crystal, case, method, remark, result
"amorphous Si3N4 film surface with NH2 and NH site densities of 4.3 and 4.3 nm⁻², respectively", "tris(dimethylamino)silane adsorbed, cell footprint 1.16 nm²", transition-state theory on rev-vdW-DF2//r2SCAN+rVV10, not checked against measurements; one patch of a glass that a learned potential made; the reference surface relaxed to a lower form; the slab has a lower form, "Arrhenius activation energy Ea,des for desorption of the intact molecule, T = 250 °C 0.59 eV; log10 k_des (k_des in s⁻¹) for desorption of the intact molecule at 150 °C 11.1; log10 k_des (k_des in s⁻¹) for desorption of the intact molecule at 250 °C 12.5"
clean Ru(0001), "trimethylaluminium adsorbed on a full inhibitor layer of butanethiol (bound by BuSH → C4H9S* + ½ H2; 5.7 per nm²), cell footprint 1.57 nm²", transition-state theory on r2SCAN+rVV10, not checked against measurements; with estimated vibrations, "Arrhenius activation energy Ea,des for desorption of the intact molecule, T = 250 °C 0.34 eV; log10 of the desorption prefactor of the molecularly adsorbed species in s⁻¹ at 250 °C 15.9; log10 k_des (k_des in s⁻¹) for desorption of the intact molecule at 150 °C 11.9; log10 k_des (k_des in s⁻¹) for desorption of the intact molecule at 250 °C 12.7"
amorphous Ta2O5 with 4.7 OH per nm², "bis(ethylcyclopentadienyl)ruthenium adsorbed on a full inhibitor layer of ethanol (bound by EtOH + OH* → C2H5O* + H2O; 4.7 per nm²), less one molecule per cell,, 1.27 nm² cell", transition-state theory on rev-vdW-DF2//r2SCAN+rVV10, not checked against measurements; one patch of a glass that a learned potential made; the slab has a lower form; with estimated vibrations, "Arrhenius activation energy Ea,des for desorption of the intact molecule, T = 250 °C 0.60 eV; log10 k_des (k_des in s⁻¹) for desorption of the intact molecule at 150 °C 11.1; log10 k_des (k_des in s⁻¹) for desorption of the intact molecule at 250 °C 12.5"
amorphous Al2O3 with 7.2 OH per nm², "MoO2Br2 adsorbed on a full inhibitor layer of acetic acid (bound by AcOH + OH* → C2H3O2* + H2O; 5.4 per nm²), 1.11 nm² cell", transition-state theory on rev-vdW-DF2//r2SCAN+rVV10, not checked against measurements; one patch of a glass that a learned potential made; the reference layer relaxed to a lower form; the slab has a lower form; with estimated vibrations, "Arrhenius activation energy Ea,des for desorption of the intact molecule, T = 400 °C 0.71 eV; log10 k_des (k_des in s⁻¹) for desorption of the intact molecule at 250 °C 10.8; log10 k_des (k_des in s⁻¹) for desorption of the intact molecule at 400 °C 12.3"
bare W(110), "WOCl4 adsorbed, 1.13 nm² cell", transition-state theory on rev-vdW-DF2//r2SCAN+rVV10, this method missed its lab check on desorption; the adsorbed molecule has a nearly broken bond, "Arrhenius activation energy Ea,des for desorption of the intact molecule, T = 250 °C 4.60 eV; log10 k_des (k_des in s⁻¹) for desorption of the intact molecule at 150 °C -36.6; log10 k_des (k_des in s⁻¹) for desorption of the intact molecule at 250 °C -26.1; log10 k_des (k_des in s⁻¹) for desorption of the intact molecule at 350 °C -19.0; log10 k_des (k_des in s⁻¹) for desorption of the intact molecule at 450 °C -13.9"
amorphous HfO2 with 6.7 OH per nm², "(cyclopentadienyl)tris(dimethylamido)zirconium adsorbed, 1.19 nm² cell", transition-state theory on optB88-vdW//r2SCAN+rVV10, not checked against measurements; includes a rearrangement of the surface; one patch of a glass that a learned potential made, "Arrhenius activation energy Ea,des for desorption of the intact molecule, T = 250 °C 1.63 eV; log10 k_des (k_des in s⁻¹) for desorption of the intact molecule at 150 °C 2.9; log10 k_des (k_des in s⁻¹) for desorption of the intact molecule at 250 °C 6.6; log10 k_des (k_des in s⁻¹) for desorption of the intact molecule at 350 °C 9.2; log10 k_des (k_des in s⁻¹) for desorption of the intact molecule at 450 °C 11.0"
"SiOCH, modeled as methylated amorphous SiO2 with 2.8 Si-CH3 and 1.4 OH per nm²", "(benzene)(1,3-cyclohexadiene)ruthenium adsorbed, cell footprint 1.45 nm²", transition-state theory on r2SCAN+rVV10, not checked against measurements; one patch of a glass that a learned potential made; the slab may have a lower form, "Arrhenius activation energy Ea,des for desorption of the intact molecule, T = 250 °C 0.70 eV; log10 of the desorption prefactor of the molecularly adsorbed species in s⁻¹ at 250 °C 18.1; log10 k_des (k_des in s⁻¹) for desorption of the intact molecule at 150 °C 9.7; log10 k_des (k_des in s⁻¹) for desorption of the intact molecule at 250 °C 11.3; log10 k_des (k_des in s⁻¹) for desorption of the intact molecule at 350 °C 12.4; log10 k_des (k_des in s⁻¹) for desorption of the intact molecule at 450 °C 13.2"
AlN(0001) with 3/4 ML NH2 and 1/4 ML NH3 on the top-layer Al atoms, "butylphosphonic acid adsorbed, cell footprint 1.00 nm²", transition-state theory on HSE06-D3(BJ)//r2SCAN+rVV10, not checked against measurements; the polar slab has an unscreened field, "Arrhenius activation energy Ea,des for desorption of the intact molecule, T = 250 °C 1.00 eV; log10 k_des (k_des in s⁻¹) for desorption of the intact molecule at 150 °C 8.1; log10 k_des (k_des in s⁻¹) for desorption of the intact molecule at 250 °C 10.4; log10 k_des (k_des in s⁻¹) for desorption of the intact molecule at 350 °C 11.9; log10 k_des (k_des in s⁻¹) for desorption of the intact molecule at 450 °C 13.0"
clean Pt(111), "HfCl4 adsorbed on a full inhibitor layer of aniline (bound by aniline → aniline*; 1.8 per nm²), cell footprint 1.67 nm²", transition-state theory on r2SCAN+rVV10, not checked against measurements; it binds more strongly between the inhibitors; rates may be too high at low temperature; with estimated vibrations, "Arrhenius activation energy Ea,des for desorption of the intact molecule, T = 250 °C 1.20 eV; log10 of the desorption prefactor of the molecularly adsorbed species in s⁻¹ at 250 °C 16.2; log10 k_des (k_des in s⁻¹) for desorption of the intact molecule at 150 °C 1.9; log10 k_des (k_des in s⁻¹) for desorption of the intact molecule at 250 °C 4.6; log10 k_des (k_des in s⁻¹) for desorption of the intact molecule at 350 °C 6.5"
amorphous TiO2 with 4.1 OH per 100 Å² of surface, "MoCl5 adsorbed on a full inhibitor layer of aniline (bound by aniline + OH* → C6H6N* + H2O; 2.7 per nm²), less one molecule per cell,, cell footprint 1.46 nm²", transition-state theory on optB88-vdW//r2SCAN+rVV10, not checked against measurements; one patch of a glass that a learned potential made; with estimated vibrations, "Arrhenius activation energy Ea,des for desorption of the intact molecule, T = 400 °C 1.73 eV; log10 k_des (k_des in s⁻¹) for desorption of the intact molecule at 250 °C 1.8; log10 k_des (k_des in s⁻¹) for desorption of the intact molecule at 400 °C 5.6; log10 k_des (k_des in s⁻¹) for desorption of the intact molecule at 550 °C 7.9"
clean TiSi2(001) with the C54 structure, "HfCl4 adsorbed on a full inhibitor layer of ethanol (bound by EtOH → C2H5O* + H*; 5.1 per nm²), less one molecule per cell,, cell footprint 1.57 nm²", transition-state theory on r2SCAN+rVV10, not checked against measurements; the slab has a lower form; with estimated vibrations, "Arrhenius activation energy Ea,des for desorption of the intact molecule, T = 250 °C 0.45 eV; log10 of the desorption prefactor of the molecularly adsorbed species in s⁻¹ at 250 °C 16.5; log10 k_des (k_des in s⁻¹) for desorption of the intact molecule at 150 °C 11.0; log10 k_des (k_des in s⁻¹) for desorption of the intact molecule at 250 °C 12.1; log10 k_des (k_des in s⁻¹) for desorption of the intact molecule at 350 °C 12.8"
"Cu native-oxide surrogate, Cu2O(100) with 5.6 bridging OH per square nanometer", "tetrakis(dimethylamido)hafnium adsorbed on a full inhibitor layer of aniline (bound by aniline + OH* → C6H6N* + H2O; 4.2 per nm²), less one molecule per cell,, cell footprint 1.43 nm²", transition-state theory on optB88-vdW//r2SCAN+rVV10, not checked against measurements; with estimated vibrations, "Arrhenius activation energy Ea,des for desorption of the intact molecule, T = 250 °C 1.06 eV; log10 k_des (k_des in s⁻¹) for desorption of the intact molecule at 150 °C 6.5; log10 k_des (k_des in s⁻¹) for desorption of the intact molecule at 250 °C 8.9; log10 k_des (k_des in s⁻¹) for desorption of the intact molecule at 350 °C 10.5"
clean Cu(111), "butyltrihydroxysilane adsorbed, cell footprint 0.88 nm²", transition-state theory on r2SCAN+rVV10, crowded by its periodic images, "Arrhenius activation energy Ea,des for desorption of the intact molecule, T = 250 °C 1.06 eV; log10 of the desorption prefactor of the molecularly adsorbed species in s⁻¹ at 250 °C 18.1; log10 k_des (k_des in s⁻¹) for desorption of the intact molecule at 150 °C 5.4; log10 k_des (k_des in s⁻¹) for desorption of the intact molecule at 250 °C 7.9; log10 k_des (k_des in s⁻¹) for desorption of the intact molecule at 350 °C 9.5; log10 k_des (k_des in s⁻¹) for desorption of the intact molecule at 450 °C 10.7"
"bare WC(0001), ending in W", "bis(ethylcyclopentadienyl)ruthenium adsorbed, cell footprint 0.88 nm²", transition-state theory on rev-vdW-DF2//r2SCAN+rVV10, not checked against measurements; crowded by its periodic images; the adsorbed molecule has a nearly broken bond, "Arrhenius activation energy Ea,des for desorption of the intact molecule, T = 250 °C 3.20 eV; log10 k_des (k_des in s⁻¹) for desorption of the intact molecule at 150 °C -19.3; log10 k_des (k_des in s⁻¹) for desorption of the intact molecule at 250 °C -12.0; log10 k_des (k_des in s⁻¹) for desorption of the intact molecule at 350 °C -7.0; log10 k_des (k_des in s⁻¹) for desorption of the intact molecule at 450 °C -3.5"
"4H-SiC(0001), with one OH on each top Si atom", "bis(ethylcyclopentadienyl)ruthenium adsorbed, 0.98 nm² cell", transition-state theory on rev-vdW-DF2//r2SCAN+rVV10, not checked against measurements; on the hexagonally stacked one of this polytype's two terraces, "Arrhenius activation energy Ea,des for desorption of the intact molecule, T = 250 °C 0.59 eV; log10 k_des (k_des in s⁻¹) for desorption of the intact molecule at 150 °C 10.5; log10 k_des (k_des in s⁻¹) for desorption of the intact molecule at 250 °C 11.8; log10 k_des (k_des in s⁻¹) for desorption of the intact molecule at 350 °C 12.7"
amorphous MoO3 with 4.1 OH per nm² (a model of molybdenum's native oxide), "butanal adsorbed, 1.46 nm² cell", transition-state theory on ωB97M-V//r2SCAN+rVV10, not checked against measurements; one patch of a glass that a learned potential made, "Arrhenius activation energy Ea,des for desorption of the intact molecule, T = 250 °C 0.86 eV; log10 k_des (k_des in s⁻¹) for desorption of the intact molecule at 150 °C 7.2; log10 k_des (k_des in s⁻¹) for desorption of the intact molecule at 250 °C 9.2; log10 k_des (k_des in s⁻¹) for desorption of the intact molecule at 350 °C 10.5; log10 k_des (k_des in s⁻¹) for desorption of the intact molecule at 450 °C 11.4"
clean Mo(110), "Si(NCO)4 adsorbed, cell footprint 1.12 nm²", transition-state theory on optB88-vdW//r2SCAN+rVV10, not checked against measurements, "Arrhenius activation energy Ea,des for desorption of the intact molecule, T = 250 °C 4.54 eV; log10 k_des (k_des in s⁻¹) for desorption of the intact molecule at 150 °C -29.8; log10 k_des (k_des in s⁻¹) for desorption of the intact molecule at 250 °C -19.4; log10 k_des (k_des in s⁻¹) for desorption of the intact molecule at 350 °C -12.4; log10 k_des (k_des in s⁻¹) for desorption of the intact molecule at 450 °C -7.4"
bare TiN(100) slab, "(1-ethyl-1,4-cyclohexadiene)(ethylbenzene)ruthenium adsorbed on a full inhibitor layer of bis(dimethylamino)dimethylsilane (bound by SiMe2(NMe2)2 → SiC4H12N* + C2H6N*; 1.1 per nm²), less one molecule per cell,, cell footprint 1.78 nm²", transition-state theory on rev-vdW-DF2//r2SCAN+rVV10, not checked against measurements; with estimated vibrations, "Arrhenius activation energy Ea,des for desorption of the intact molecule, T = 250 °C 0.96 eV; log10 k_des (k_des in s⁻¹) for desorption of the intact molecule at 150 °C 6.9; log10 k_des (k_des in s⁻¹) for desorption of the intact molecule at 250 °C 9.1; log10 k_des (k_des in s⁻¹) for desorption of the intact molecule at 350 °C 10.5"
hydroxylated monoclinic ZrO2(-111) with 4.5 bridging OH nm⁻², "(dimethylamino)trimethylsilane adsorbed, cell footprint 1.33 nm²", transition-state theory on rev-vdW-DF2//r2SCAN+rVV10, not checked against measurements; includes a rearrangement of the surface, "Arrhenius activation energy Ea,des for desorption of the intact molecule, T = 250 °C 0.79 eV; log10 k_des (k_des in s⁻¹) for desorption of the intact molecule at 150 °C 9.6; log10 k_des (k_des in s⁻¹) for desorption of the intact molecule at 250 °C 11.5; log10 k_des (k_des in s⁻¹) for desorption of the intact molecule at 350 °C 12.7"
disordered RuO2 adlayer on Ru(0001) with surface OH coverage of 3.8 per nm² (model of native RuOx on Ru), "butylphosphonic acid adsorbed, cell footprint 1.57 nm²", transition-state theory on optB88-vdW//r2SCAN+rVV10, "not checked against measurements; a lower, reacted state exists; its electronic state is in doubt; one patch of a glass that a learned potential made", "Arrhenius activation energy Ea,des for desorption of the intact molecule, T = 250 °C 2.02 eV; log10 k_des (k_des in s⁻¹) for desorption of the intact molecule at 150 °C -3.3; log10 k_des (k_des in s⁻¹) for desorption of the intact molecule at 250 °C 1.3; log10 k_des (k_des in s⁻¹) for desorption of the intact molecule at 350 °C 4.4; log10 k_des (k_des in s⁻¹) for desorption of the intact molecule at 450 °C 6.6"
"Si0.5Ge0.5(100)-(2×1), with one H on each dimer atom", "SiH4 adsorbed, 1.22 nm² cell", transition-state theory on ωB97M-V//r2SCAN+rVV10, not checked against measurements; one random arrangement of the alloy, "Arrhenius activation energy Ea,des for desorption of the intact molecule, T = 250 °C 0.17 eV; log10 k_des (k_des in s⁻¹) for desorption of the intact molecule at 150 °C 11.7; log10 k_des (k_des in s⁻¹) for desorption of the intact molecule at 250 °C 12.1; log10 k_des (k_des in s⁻¹) for desorption of the intact molecule at 350 °C 12.4; log10 k_des (k_des in s⁻¹) for desorption of the intact molecule at 450 °C 12.5"